Relaxed structures from a DFT study of an adlayer of Al(CH3) on Al-terminated NiAl(100)

They can include metastable forms and reference structures, such as a clean host or a free molecule. Learned potentials proposed many of the starting structures, and made any amorphous part.

A slab (Al49CH3Ni36), relaxed in rev-vdW-DF2 with the first 48 atoms held:
89
Lattice="10.3862 0 0 -3.9947 9.5872 0 0 0 27.5" pbc="T T F"
Al 1.997 0.4 6
Al 5.992 1.198 6
Al -0.399 1.997 6
Al 3.595 2.796 6
Al 7.59 3.595 6
Al 1.198 4.394 6
Al 5.193 5.193 6
Al -1.198 5.992 6
Al 2.796 6.791 6
Al 6.791 7.59 6
Al 0.399 8.389 6
Al 4.394 9.188 6
Ni 0 0 7.44
Ni 3.995 0.799 7.44
Ni 7.989 1.598 7.44
Ni 1.598 2.397 7.44
Ni 5.593 3.196 7.44
Ni -0.799 3.995 7.44
Ni 3.196 4.794 7.44
Ni 7.19 5.593 7.44
Ni 0.799 6.392 7.44
Ni 4.794 7.19 7.44
Ni -1.598 7.989 7.44
Ni 2.397 8.788 7.44
Al 1.997 0.4 8.881
Al 5.992 1.198 8.881
Al -0.399 1.997 8.881
Al 3.595 2.796 8.881
Al 7.59 3.595 8.881
Al 1.198 4.394 8.881
Al 5.193 5.193 8.881
Al -1.198 5.992 8.881
Al 2.796 6.791 8.881
Al 6.791 7.59 8.881
Al 0.399 8.389 8.881
Al 4.394 9.188 8.881
Ni 0 0 10.321
Ni 3.995 0.799 10.321
Ni 7.989 1.598 10.321
Ni 1.598 2.397 10.321
Ni 5.593 3.196 10.321
Ni -0.799 3.995 10.321
Ni 3.196 4.794 10.321
Ni 7.19 5.593 10.321
Ni 0.799 6.392 10.321
Ni 4.794 7.19 10.321
Ni -1.598 7.989 10.321
Ni 2.397 8.788 10.321
Al 1.99 0.423 11.797
Al 5.976 1.187 11.766
Al -0.384 2.008 11.766
Al 3.603 2.772 11.797
Al 7.594 3.614 11.766
Al 1.216 4.368 11.767
Al 5.218 5.195 11.797
Al -1.23 5.998 11.767
Al 2.827 6.785 11.767
Al 6.766 7.588 11.797
Al 0.382 8.415 11.767
Al 4.39 9.169 11.766
Ni 0.799 6.391 13.027
Ni 10.323 0.042 13.231
Ni 7.99 1.598 13.18
Ni 5.656 3.154 13.231
Ni -0.777 4.028 13.19
Ni 3.195 4.794 13.212
Ni -1.597 7.989 13.212
Ni 2.374 8.755 13.19
Ni 3.987 0.744 13.356
Ni 1.606 2.451 13.355
Ni 7.237 5.621 13.355
Ni 4.746 7.162 13.356
Al 1.947 0.379 14.627
Al 6.026 1.157 14.612
Al -0.433 2.039 14.612
Al 3.645 2.816 14.626
Al 7.641 3.58 14.612
Al 5.194 5.139 14.626
Al 6.79 7.644 14.626
Al 4.343 9.203 14.612
Al 1.186 4.473 14.715
Al -1.12 6.011 14.715
Al 2.716 6.771 14.715
Al 0.412 8.307 14.715
Al 0.797 6.387 16.559
C 0.792 6.376 18.536
H 0.185 5.541 18.918
H 1.814 6.264 18.929
H 0.374 7.313 18.932

A slab (Al50C2H6Ni36), relaxed in rev-vdW-DF2 with the first 48 atoms held:
94
Lattice="10.3862 0 0 -3.9947 9.5872 0 0 0 27.5" pbc="T T F"
Al 1.997 0.4 6
Al 5.992 1.198 6
Al -0.399 1.997 6
Al 3.595 2.796 6
Al 7.59 3.595 6
Al 1.198 4.394 6
Al 5.193 5.193 6
Al -1.198 5.992 6
Al 2.796 6.791 6
Al 6.791 7.59 6
Al 0.399 8.389 6
Al 4.394 9.188 6
Ni 0 0 7.44
Ni 3.995 0.799 7.44
Ni 7.989 1.598 7.44
Ni 1.598 2.397 7.44
Ni 5.593 3.196 7.44
Ni -0.799 3.995 7.44
Ni 3.196 4.794 7.44
Ni 7.19 5.593 7.44
Ni 0.799 6.392 7.44
Ni 4.794 7.19 7.44
Ni -1.598 7.989 7.44
Ni 2.397 8.788 7.44
Al 1.997 0.4 8.881
Al 5.992 1.198 8.881
Al -0.399 1.997 8.881
Al 3.595 2.796 8.881
Al 7.59 3.595 8.881
Al 1.198 4.394 8.881
Al 5.193 5.193 8.881
Al -1.198 5.992 8.881
Al 2.796 6.791 8.881
Al 6.791 7.59 8.881
Al 0.399 8.389 8.881
Al 4.394 9.188 8.881
Ni 0 0 10.321
Ni 3.995 0.799 10.321
Ni 7.989 1.598 10.321
Ni 1.598 2.397 10.321
Ni 5.593 3.196 10.321
Ni -0.799 3.995 10.321
Ni 3.196 4.794 10.321
Ni 7.19 5.593 10.321
Ni 0.799 6.392 10.321
Ni 4.794 7.19 10.321
Ni -1.598 7.989 10.321
Ni 2.397 8.788 10.321
Al -0.398 1.999 11.748
Al 1.181 4.367 11.743
Al 2.814 6.818 11.743
Al 4.393 9.186 11.748
Al 2.005 0.401 11.777
Al 5.984 1.197 11.777
Al 3.603 2.773 11.787
Al 7.588 3.603 11.777
Al 5.217 5.195 11.787
Al -1.223 5.99 11.787
Al 6.792 7.582 11.777
Al 0.392 8.412 11.787
Ni 3.159 4.818 13.071
Ni 0.836 6.367 13.071
Ni 10.363 0.016 13.196
Ni 8.013 1.582 13.196
Ni 1.595 2.401 13.229
Ni 5.585 3.201 13.228
Ni -0.794 3.993 13.229
Ni 4.788 7.192 13.229
Ni -1.591 7.984 13.229
Ni 2.4 8.784 13.229
Ni 3.995 0.799 13.377
Ni 7.191 5.593 13.377
Al 1.957 0.389 14.615
Al 6.032 1.209 14.615
Al -0.397 2.001 14.602
Al 7.596 3.554 14.615
Al 6.785 7.631 14.615
Al 4.392 9.184 14.602
Al 3.57 2.859 14.68
Al 1.202 4.399 14.675
Al 5.125 5.192 14.68
Al -1.131 5.993 14.68
Al 2.792 6.786 14.675
Al 0.424 8.326 14.68
Al 3.219 4.778 16.543
Al 0.776 6.407 16.543
C 3.442 4.627 18.503
C 0.551 6.558 18.503
H 4.344 4.027 18.705
H -0.351 7.156 18.704
H 2.584 4.125 18.973
H 0.424 5.573 18.976
H 3.569 5.611 18.977
H 1.409 7.059 18.975

A slab (Al50C2H6Ni36), relaxed in rev-vdW-DF2 with the first 48 atoms held:
94
Lattice="10.3862 0 0 -3.9947 9.5872 0 0 0 27.5" pbc="T T F"
Al 1.997 0.4 6
Al 5.992 1.198 6
Al -0.399 1.997 6
Al 3.595 2.796 6
Al 7.59 3.595 6
Al 1.198 4.394 6
Al 5.193 5.193 6
Al -1.198 5.992 6
Al 2.796 6.791 6
Al 6.791 7.59 6
Al 0.399 8.389 6
Al 4.394 9.188 6
Ni 0 0 7.44
Ni 3.995 0.799 7.44
Ni 7.989 1.598 7.44
Ni 1.598 2.397 7.44
Ni 5.593 3.196 7.44
Ni -0.799 3.995 7.44
Ni 3.196 4.794 7.44
Ni 7.19 5.593 7.44
Ni 0.799 6.392 7.44
Ni 4.794 7.19 7.44
Ni -1.598 7.989 7.44
Ni 2.397 8.788 7.44
Al 1.997 0.4 8.881
Al 5.992 1.198 8.881
Al -0.399 1.997 8.881
Al 3.595 2.796 8.881
Al 7.59 3.595 8.881
Al 1.198 4.394 8.881
Al 5.193 5.193 8.881
Al -1.198 5.992 8.881
Al 2.796 6.791 8.881
Al 6.791 7.59 8.881
Al 0.399 8.389 8.881
Al 4.394 9.188 8.881
Ni 0 0 10.321
Ni 3.995 0.799 10.321
Ni 7.989 1.598 10.321
Ni 1.598 2.397 10.321
Ni 5.593 3.196 10.321
Ni -0.799 3.995 10.321
Ni 3.196 4.794 10.321
Ni 7.19 5.593 10.321
Ni 0.799 6.392 10.321
Ni 4.794 7.19 10.321
Ni -1.598 7.989 10.321
Ni 2.397 8.788 10.321
Al 1.981 0.375 11.802
Al 5.988 1.233 11.768
Al -0.395 1.963 11.768
Al 3.611 2.821 11.802
Al 7.556 3.586 11.768
Al 1.232 4.404 11.767
Al 5.177 5.169 11.802
Al -1.203 6.027 11.767
Al 2.8 6.756 11.767
Al 6.807 7.614 11.802
Al 0.365 8.38 11.767
Al 4.428 9.197 11.768
Ni -0.799 3.995 13.008
Ni 2.397 8.788 13.008
Ni 4.029 0.777 13.189
Ni 7.99 1.598 13.182
Ni 1.565 2.42 13.189
Ni 7.224 5.57 13.189
Ni 0.799 6.392 13.181
Ni 4.76 7.213 13.189
Ni 10.34 0.031 13.394
Ni 5.638 3.165 13.394
Ni 3.15 4.823 13.393
Ni -1.552 7.959 13.394
Al 2.025 0.441 14.612
Al 3.567 2.754 14.613
Al 5.221 5.235 14.613
Al 6.763 7.548 14.612
Al 6.024 1.118 14.698
Al -0.43 2.077 14.699
Al 7.675 3.597 14.699
Al 1.112 4.393 14.698
Al -1.167 5.912 14.698
Al 2.765 6.87 14.698
Al 0.485 8.391 14.699
Al 4.308 9.186 14.699
Al -0.801 3.994 16.552
Al 2.396 8.784 16.552
C -0.806 3.989 18.527
C 2.392 8.775 18.527
H 6.016 0.145 18.922
H 9.041 3.11 18.912
H 0.221 3.961 18.922
H -1.299 4.892 18.919
H 1.743 7.972 18.91
H 3.407 8.612 18.919

A slab (Al50C2H6Ni36), relaxed in rev-vdW-DF2 with the first 48 atoms held:
94
Lattice="10.3862 0 0 -3.9947 9.5872 0 0 0 27.5" pbc="T T F"
Al 1.997 0.4 6
Al 5.992 1.198 6
Al -0.399 1.997 6
Al 3.595 2.796 6
Al 7.59 3.595 6
Al 1.198 4.394 6
Al 5.193 5.193 6
Al -1.198 5.992 6
Al 2.796 6.791 6
Al 6.791 7.59 6
Al 0.399 8.389 6
Al 4.394 9.188 6
Ni 0 0 7.44
Ni 3.995 0.799 7.44
Ni 7.989 1.598 7.44
Ni 1.598 2.397 7.44
Ni 5.593 3.196 7.44
Ni -0.799 3.995 7.44
Ni 3.196 4.794 7.44
Ni 7.19 5.593 7.44
Ni 0.799 6.392 7.44
Ni 4.794 7.19 7.44
Ni -1.598 7.989 7.44
Ni 2.397 8.788 7.44
Al 1.997 0.4 8.881
Al 5.992 1.198 8.881
Al -0.399 1.997 8.881
Al 3.595 2.796 8.881
Al 7.59 3.595 8.881
Al 1.198 4.394 8.881
Al 5.193 5.193 8.881
Al -1.198 5.992 8.881
Al 2.796 6.791 8.881
Al 6.791 7.59 8.881
Al 0.399 8.389 8.881
Al 4.394 9.188 8.881
Ni 0 0 10.321
Ni 3.995 0.799 10.321
Ni 7.989 1.598 10.321
Ni 1.598 2.397 10.321
Ni 5.593 3.196 10.321
Ni -0.799 3.995 10.321
Ni 3.196 4.794 10.321
Ni 7.19 5.593 10.321
Ni 0.799 6.392 10.321
Ni 4.794 7.19 10.321
Ni -1.598 7.989 10.321
Ni 2.397 8.788 10.321
Al 2.032 0.409 11.768
Al 5.976 1.174 11.802
Al -0.404 2.033 11.768
Al 3.599 2.761 11.768
Al 7.606 3.619 11.802
Al 1.164 4.384 11.768
Al 5.228 5.203 11.767
Al -1.215 5.967 11.802
Al 2.792 6.827 11.768
Al 6.795 7.554 11.768
Al 0.415 8.413 11.802
Al 4.36 9.178 11.768
Ni 0 0 13.008
Ni 3.196 4.794 13.008
Ni 8.024 1.575 13.187
Ni 1.598 2.396 13.181
Ni 5.558 3.219 13.187
Ni 0.833 6.369 13.187
Ni 4.793 7.19 13.181
Ni -1.632 8.012 13.187
Ni 3.951 0.829 13.398
Ni -0.755 3.964 13.398
Ni 7.146 5.621 13.396
Ni 2.441 8.76 13.397
Al 6.021 1.242 14.615
Al 7.56 3.551 14.615
Al -1.169 6.035 14.615
Al 0.37 8.345 14.615
Al 1.912 0.397 14.698
Al -0.368 1.916 14.698
Al 3.564 2.877 14.697
Al 1.284 4.396 14.698
Al 5.108 5.191 14.698
Al 2.827 6.713 14.698
Al 6.76 7.668 14.698
Al 4.479 9.189 14.697
Al 6.392 9.583 16.55
Al 3.195 4.796 16.55
C 3.191 4.802 18.525
C 6.393 9.568 18.525
H -0.159 0.993 18.925
H 3.38 3.793 18.92
H 2.219 5.145 18.912
H 3.97 5.474 18.915
H 5.593 8.917 18.909
H -3.033 9.195 18.911

A slab (Al50C2H6Ni36), relaxed in rev-vdW-DF2 with the first 48 atoms held:
94
Lattice="10.3862 0 0 -3.9947 9.5872 0 0 0 27.5" pbc="T T F"
Al 1.997 0.4 6
Al 5.992 1.198 6
Al -0.399 1.997 6
Al 3.595 2.796 6
Al 7.59 3.595 6
Al 1.198 4.394 6
Al 5.193 5.193 6
Al -1.198 5.992 6
Al 2.796 6.791 6
Al 6.791 7.59 6
Al 0.399 8.389 6
Al 4.394 9.188 6
Ni 0 0 7.44
Ni 3.995 0.799 7.44
Ni 7.989 1.598 7.44
Ni 1.598 2.397 7.44
Ni 5.593 3.196 7.44
Ni -0.799 3.995 7.44
Ni 3.196 4.794 7.44
Ni 7.19 5.593 7.44
Ni 0.799 6.392 7.44
Ni 4.794 7.19 7.44
Ni -1.598 7.989 7.44
Ni 2.397 8.788 7.44
Al 1.997 0.4 8.881
Al 5.992 1.198 8.881
Al -0.399 1.997 8.881
Al 3.595 2.796 8.881
Al 7.59 3.595 8.881
Al 1.198 4.394 8.881
Al 5.193 5.193 8.881
Al -1.198 5.992 8.881
Al 2.796 6.791 8.881
Al 6.791 7.59 8.881
Al 0.399 8.389 8.881
Al 4.394 9.188 8.881
Ni 0 0 10.321
Ni 3.995 0.799 10.321
Ni 7.989 1.598 10.321
Ni 1.598 2.397 10.321
Ni 5.593 3.196 10.321
Ni -0.799 3.995 10.321
Ni 3.196 4.794 10.321
Ni 7.19 5.593 10.321
Ni 0.799 6.392 10.321
Ni 4.794 7.19 10.321
Ni -1.598 7.989 10.321
Ni 2.397 8.788 10.321
Al 2.014 0.424 11.802
Al 5.957 1.189 11.768
Al -0.365 2.007 11.768
Al 3.579 2.772 11.802
Al 7.586 3.631 11.768
Al 1.203 4.359 11.768
Al 5.209 5.218 11.802
Al -1.233 5.982 11.768
Al 2.831 6.801 11.768
Al 6.775 7.566 11.802
Al 0.395 8.425 11.768
Al 4.399 9.152 11.768
Ni 7.989 1.598 13.008
Ni 0.799 6.391 13.008
Ni 10.352 0.023 13.187
Ni 5.627 3.173 13.187
Ni -0.799 3.995 13.181
Ni 3.161 4.817 13.187
Ni -1.564 7.967 13.187
Ni 2.397 8.789 13.181
Ni 4.039 0.77 13.398
Ni 1.554 2.426 13.397
Ni 7.235 5.563 13.398
Ni 4.75 7.22 13.396
Al 1.968 0.356 14.615
Al 3.624 2.84 14.615
Al 5.164 5.15 14.615
Al 6.82 7.634 14.615
Al 6.078 1.201 14.698
Al -0.484 1.996 14.698
Al 7.621 3.515 14.697
Al 1.167 4.473 14.699
Al -1.113 5.995 14.698
Al 2.711 6.79 14.697
Al 0.431 8.309 14.697
Al 4.363 9.267 14.698
Al 7.991 1.597 16.55
Al 0.801 6.391 16.55
C 7.997 1.598 18.525
C 0.809 6.395 18.525
H 7.112 1.076 18.919
H 8.894 1.091 18.912
H 7.99 2.627 18.915
H -0.036 5.811 18.921
H 1.74 5.955 18.912
H 0.728 7.421 18.914

A slab (Al52C4H12Ni36), relaxed in rev-vdW-DF2 with the first 48 atoms held:
104
Lattice="10.3862 0 0 -3.9947 9.5872 0 0 0 27.5" pbc="T T F"
Al 1.997 0.4 6
Al 5.992 1.198 6
Al -0.399 1.997 6
Al 3.595 2.796 6
Al 7.59 3.595 6
Al 1.198 4.394 6
Al 5.193 5.193 6
Al -1.198 5.992 6
Al 2.796 6.791 6
Al 6.791 7.59 6
Al 0.399 8.389 6
Al 4.394 9.188 6
Ni 0 0 7.44
Ni 3.995 0.799 7.44
Ni 7.989 1.598 7.44
Ni 1.598 2.397 7.44
Ni 5.593 3.196 7.44
Ni -0.799 3.995 7.44
Ni 3.196 4.794 7.44
Ni 7.19 5.593 7.44
Ni 0.799 6.392 7.44
Ni 4.794 7.19 7.44
Ni -1.598 7.989 7.44
Ni 2.397 8.788 7.44
Al 1.997 0.4 8.881
Al 5.992 1.198 8.881
Al -0.399 1.997 8.881
Al 3.595 2.796 8.881
Al 7.59 3.595 8.881
Al 1.198 4.394 8.881
Al 5.193 5.193 8.881
Al -1.198 5.992 8.881
Al 2.796 6.791 8.881
Al 6.791 7.59 8.881
Al 0.399 8.389 8.881
Al 4.394 9.188 8.881
Ni 0 0 10.321
Ni 3.995 0.799 10.321
Ni 7.989 1.598 10.321
Ni 1.598 2.397 10.321
Ni 5.593 3.196 10.321
Ni -0.799 3.995 10.321
Ni 3.196 4.794 10.321
Ni 7.19 5.593 10.321
Ni 0.799 6.392 10.321
Ni 4.794 7.19 10.321
Ni -1.598 7.989 10.321
Ni 2.397 8.788 10.321
Al 2.012 0.421 11.724
Al 3.581 2.775 11.724
Al 5.207 5.214 11.724
Al 6.777 7.569 11.724
Al 6 1.174 11.787
Al -0.407 2.022 11.787
Al 7.615 3.598 11.787
Al 1.173 4.392 11.787
Al -1.191 5.968 11.787
Al 2.789 6.816 11.787
Al 0.425 8.392 11.787
Al 4.369 9.185 11.787
Ni 5.547 3.226 13.053
Ni 3.241 4.764 13.053
Ni -1.643 8.02 13.053
Ni -3.95 9.557 13.053
Ni 3.977 0.811 13.204
Ni 7.989 1.598 13.212
Ni 1.616 2.385 13.204
Ni 7.173 5.605 13.204
Ni 0.799 6.392 13.212
Ni 4.812 7.179 13.204
Ni -0.799 3.995 13.441
Ni 2.397 8.789 13.441
Al 1.994 0.395 14.66
Al 5.965 1.274 14.665
Al -0.373 1.923 14.664
Al 3.599 2.802 14.66
Al 7.511 3.592 14.664
Al 1.278 4.399 14.665
Al 5.19 5.189 14.659
Al -1.225 6.067 14.664
Al 2.823 6.717 14.663
Al 6.794 7.595 14.66
Al 0.32 8.385 14.664
Al 4.474 9.192 14.664
Al 10.373 0.01 16.534
Al 5.607 3.188 16.534
Al 3.183 4.805 16.534
Al -1.584 7.981 16.534
C 10.132 0.179 18.491
C 5.855 3.035 18.491
C 2.944 4.976 18.491
C -1.339 7.823 18.491
H 9.219 0.765 18.682
H 6.747 2.419 18.685
H 2.051 5.593 18.682
H -0.427 7.236 18.684
H 0.593 0.7 18.961
H 4.992 2.555 18.977
H 2.795 3.998 18.971
H 6.009 4.02 18.958
H 3.807 5.465 18.965
H -2.187 7.308 18.967
H -1.223 8.807 18.969
H 6.024 8.785 18.976

A slab (Al52C4H12Ni36), relaxed in rev-vdW-DF2 with the first 48 atoms held:
104
Lattice="10.3862 0 0 -3.9947 9.5872 0 0 0 27.5" pbc="T T F"
Al 1.997 0.4 6
Al 5.992 1.198 6
Al -0.399 1.997 6
Al 3.595 2.796 6
Al 7.59 3.595 6
Al 1.198 4.394 6
Al 5.193 5.193 6
Al -1.198 5.992 6
Al 2.796 6.791 6
Al 6.791 7.59 6
Al 0.399 8.389 6
Al 4.394 9.188 6
Ni 0 0 7.44
Ni 3.995 0.799 7.44
Ni 7.989 1.598 7.44
Ni 1.598 2.397 7.44
Ni 5.593 3.196 7.44
Ni -0.799 3.995 7.44
Ni 3.196 4.794 7.44
Ni 7.19 5.593 7.44
Ni 0.799 6.392 7.44
Ni 4.794 7.19 7.44
Ni -1.598 7.989 7.44
Ni 2.397 8.788 7.44
Al 1.997 0.4 8.881
Al 5.992 1.198 8.881
Al -0.399 1.997 8.881
Al 3.595 2.796 8.881
Al 7.59 3.595 8.881
Al 1.198 4.394 8.881
Al 5.193 5.193 8.881
Al -1.198 5.992 8.881
Al 2.796 6.791 8.881
Al 6.791 7.59 8.881
Al 0.399 8.389 8.881
Al 4.394 9.188 8.881
Ni 0 0 10.321
Ni 3.995 0.799 10.321
Ni 7.989 1.598 10.321
Ni 1.598 2.397 10.321
Ni 5.593 3.196 10.321
Ni -0.799 3.995 10.321
Ni 3.196 4.794 10.321
Ni 7.19 5.593 10.321
Ni 0.799 6.392 10.321
Ni 4.794 7.19 10.321
Ni -1.598 7.989 10.321
Ni 2.397 8.788 10.321
Al 5.978 1.177 11.724
Al 7.604 3.616 11.724
Al -1.212 5.971 11.724
Al 0.414 8.41 11.724
Al 1.99 0.424 11.787
Al -0.374 2 11.787
Al 3.57 2.794 11.787
Al 1.206 4.37 11.787
Al 5.186 5.218 11.787
Al 2.822 6.793 11.787
Al 6.766 7.587 11.787
Al 4.402 9.163 11.787
Ni 7.944 1.628 13.053
Ni 5.638 3.166 13.053
Ni 0.754 6.421 13.053
Ni -1.553 7.959 13.053
Ni 0 0 13.212
Ni 4.013 0.787 13.204
Ni -0.817 4.007 13.204
Ni 3.196 4.793 13.212
Ni 7.209 5.581 13.204
Ni 2.379 8.8 13.204
Ni 1.598 2.397 13.441
Ni 4.794 7.191 13.441
Al 2.024 0.325 14.664
Al 5.995 1.204 14.66
Al -0.479 1.993 14.664
Al 3.675 2.801 14.664
Al 7.587 3.59 14.66
Al 1.172 4.469 14.664
Al 5.22 5.118 14.664
Al -1.195 5.997 14.66
Al 2.717 6.787 14.663
Al 6.87 7.594 14.664
Al 0.396 8.384 14.66
Al 4.368 9.263 14.664
Al 8.003 1.589 16.534
Al 5.58 3.205 16.534
Al 0.813 6.383 16.534
Al -1.611 7.998 16.534
C 8.248 1.426 18.491
C 5.338 3.369 18.491
C 1.062 6.226 18.491
C -1.854 8.159 18.491
H 9.14 0.809 18.682
H 4.446 3.986 18.684
H 1.972 5.635 18.682
H -2.763 8.752 18.684
H 7.385 0.942 18.972
H 5.186 2.388 18.966
H 8.401 2.408 18.964
H 6.202 3.853 18.97
H 0.213 5.716 18.97
H -1.977 7.176 18.969
H 1.186 7.211 18.966
H -1.004 8.67 18.967

A slab (Al52C4H12Ni36), relaxed in rev-vdW-DF2 with the first 48 atoms held:
104
Lattice="10.3862 0 0 -3.9947 9.5872 0 0 0 27.5" pbc="T T F"
Al 1.997 0.4 6
Al 5.992 1.198 6
Al -0.399 1.997 6
Al 3.595 2.796 6
Al 7.59 3.595 6
Al 1.198 4.394 6
Al 5.193 5.193 6
Al -1.198 5.992 6
Al 2.796 6.791 6
Al 6.791 7.59 6
Al 0.399 8.389 6
Al 4.394 9.188 6
Ni 0 0 7.44
Ni 3.995 0.799 7.44
Ni 7.989 1.598 7.44
Ni 1.598 2.397 7.44
Ni 5.593 3.196 7.44
Ni -0.799 3.995 7.44
Ni 3.196 4.794 7.44
Ni 7.19 5.593 7.44
Ni 0.799 6.392 7.44
Ni 4.794 7.19 7.44
Ni -1.598 7.989 7.44
Ni 2.397 8.788 7.44
Al 1.997 0.4 8.881
Al 5.992 1.198 8.881
Al -0.399 1.997 8.881
Al 3.595 2.796 8.881
Al 7.59 3.595 8.881
Al 1.198 4.394 8.881
Al 5.193 5.193 8.881
Al -1.198 5.992 8.881
Al 2.796 6.791 8.881
Al 6.791 7.59 8.881
Al 0.399 8.389 8.881
Al 4.394 9.188 8.881
Ni 0 0 10.321
Ni 3.995 0.799 10.321
Ni 7.989 1.598 10.321
Ni 1.598 2.397 10.321
Ni 5.593 3.196 10.321
Ni -0.799 3.995 10.321
Ni 3.196 4.794 10.321
Ni 7.19 5.593 10.321
Ni 0.799 6.392 10.321
Ni 4.794 7.19 10.321
Ni -1.598 7.989 10.321
Ni 2.397 8.788 10.321
Al 5.978 1.177 11.724
Al 7.604 3.616 11.724
Al -1.212 5.971 11.724
Al 0.414 8.41 11.724
Al 1.99 0.424 11.787
Al -0.374 2 11.787
Al 3.57 2.794 11.787
Al 1.206 4.37 11.787
Al 5.186 5.218 11.787
Al 2.822 6.793 11.787
Al 6.765 7.587 11.787
Al 4.402 9.163 11.787
Ni 7.944 1.628 13.053
Ni 5.638 3.166 13.053
Ni 0.754 6.421 13.053
Ni -1.553 7.959 13.053
Ni 0 0 13.213
Ni 4.013 0.787 13.204
Ni -0.817 4.006 13.204
Ni 3.196 4.793 13.212
Ni 7.208 5.58 13.204
Ni 2.379 8.8 13.204
Ni 1.598 2.397 13.441
Ni 4.794 7.19 13.441
Al 2.024 0.324 14.664
Al 5.995 1.203 14.66
Al -0.479 1.993 14.664
Al 3.675 2.8 14.664
Al 7.587 3.59 14.66
Al 1.172 4.469 14.664
Al 5.22 5.118 14.664
Al -1.195 5.997 14.66
Al 2.717 6.787 14.664
Al 6.87 7.594 14.664
Al 0.396 8.384 14.66
Al 4.368 9.262 14.664
Al 8.003 1.588 16.534
Al 5.58 3.205 16.534
Al 0.812 6.382 16.534
Al -1.611 7.998 16.534
C 8.246 1.424 18.491
C 5.335 3.366 18.491
C 1.057 6.218 18.491
C -1.856 8.157 18.491
H 9.127 0.791 18.683
H 4.454 3.998 18.684
H 1.936 5.582 18.682
H -2.736 8.792 18.684
H 7.375 0.958 18.974
H 5.163 2.385 18.96
H 8.418 2.404 18.962
H 6.206 3.831 18.976
H 0.185 5.755 18.975
H -2.032 7.176 18.959
H 1.233 7.198 18.961
H -0.984 8.619 18.977

A slab (Al52C4H12Ni36), relaxed in rev-vdW-DF2 with the first 48 atoms held:
104
Lattice="10.3862 0 0 -3.9947 9.5872 0 0 0 27.5" pbc="T T F"
Al 1.997 0.4 6
Al 5.992 1.198 6
Al -0.399 1.997 6
Al 3.595 2.796 6
Al 7.59 3.595 6
Al 1.198 4.394 6
Al 5.193 5.193 6
Al -1.198 5.992 6
Al 2.796 6.791 6
Al 6.791 7.59 6
Al 0.399 8.389 6
Al 4.394 9.188 6
Ni 0 0 7.44
Ni 3.995 0.799 7.44
Ni 7.989 1.598 7.44
Ni 1.598 2.397 7.44
Ni 5.593 3.196 7.44
Ni -0.799 3.995 7.44
Ni 3.196 4.794 7.44
Ni 7.19 5.593 7.44
Ni 0.799 6.392 7.44
Ni 4.794 7.19 7.44
Ni -1.598 7.989 7.44
Ni 2.397 8.788 7.44
Al 1.997 0.4 8.881
Al 5.992 1.198 8.881
Al -0.399 1.997 8.881
Al 3.595 2.796 8.881
Al 7.59 3.595 8.881
Al 1.198 4.394 8.881
Al 5.193 5.193 8.881
Al -1.198 5.992 8.881
Al 2.796 6.791 8.881
Al 6.791 7.59 8.881
Al 0.399 8.389 8.881
Al 4.394 9.188 8.881
Ni 0 0 10.321
Ni 3.995 0.799 10.321
Ni 7.989 1.598 10.321
Ni 1.598 2.397 10.321
Ni 5.593 3.196 10.321
Ni -0.799 3.995 10.321
Ni 3.196 4.794 10.321
Ni 7.19 5.593 10.321
Ni 0.799 6.392 10.321
Ni 4.794 7.19 10.321
Ni -1.598 7.989 10.321
Ni 2.397 8.788 10.321
Al 2.025 0.401 11.747
Al -0.409 2.024 11.747
Al 5.992 1.17 11.764
Al 3.581 2.772 11.756
Al 7.581 3.623 11.766
Al 1.181 4.372 11.756
Al 5.203 5.221 11.775
Al -1.225 5.981 11.764
Al 2.818 6.811 11.775
Al 6.773 7.59 11.779
Al 0.428 8.392 11.766
Al 4.401 9.171 11.779
Ni 5.569 3.181 13.034
Ni 0.795 6.364 13.034
Ni 0.046 0.069 13.065
Ni 3.182 4.772 13.144
Ni 3.999 0.748 13.244
Ni 7.972 1.621 13.168
Ni 1.596 2.394 13.166
Ni -0.848 3.98 13.244
Ni -1.57 7.982 13.168
Ni 7.195 5.653 13.303
Ni 4.769 7.154 13.317
Ni 2.451 8.816 13.303
Al 2.011 0.36 14.665
Al 5.99 1.254 14.681
Al -0.441 1.995 14.665
Al 3.618 2.793 14.671
Al 7.516 3.593 14.666
Al 1.187 4.414 14.671
Al 5.162 5.126 14.684
Al -1.147 6.012 14.681
Al 2.746 6.737 14.684
Al 6.803 7.675 14.651
Al 0.426 8.32 14.666
Al 4.468 9.231 14.651
Al 0.002 0.004 16.525
Al 1.605 2.408 16.48
Al 5.58 3.182 16.525
Al 0.791 6.374 16.526
C 1.782 2.675 18.432
C 5.571 3.172 18.501
C 0.786 6.363 18.501
C 6.223 9.339 18.48
H 2.384 3.575 18.628
H 5.628 8.433 18.671
H 2.28 1.815 18.905
H 5.088 2.262 18.889
H 0.797 2.804 18.905
H 6.604 3.201 18.883
H 5.034 4.044 18.901
H 0.116 5.581 18.889
H 1.795 6.181 18.901
H 0.436 7.335 18.882
H 9.708 0.604 18.954
H -3.181 9.214 18.96
